GW (G0W0 from HSE06) predicts that CdHgSe2 in #31 has a calculated Eg (direct) of 0.84 eV, a renormalisation factor Z at the valence-band maximum of 0.73, a quasi-particle pole strength at the conduction band bottom of 0.76, a calculated SOC-corrected band gap of 0.76 eV and a calculated minimum direct band gap with spin-orbit coupling of 0.76 eV.

r²SCAN gives MnBaS3 in #62 a maximum integrated spin magnetization within an atomic sphere of 2.92 μ_B and an energy difference E_non-AM − EAM between the most stable non-altermagnetic and altermagnetic orders of -4.7 meV per magnetic atom.

r²SCAN predicts that CaCoN in P42/mmc has a splitting between the top valence band and the next same-spin band of 0.15 eV.

r2SCAN+rVV10 gives NH4K5Zn4Sn5S17 in #119 an E_f of -0.8 eV per atom.